Simulation summary

compound	symmetry	case	method	N↑ − N↓ summed over all Au atoms [electrons]	N↑ − N↓ summed over all S atoms [electrons]	N↑ − N↓ summed over all Si atoms [electrons]
diamond cubic Si	Fd-3m	S_Si-Au_Si, charge 0, spin 1/2, about Cs symmetry	DD-PBE0 on HSE06 geometries	0.19	0.01	0.80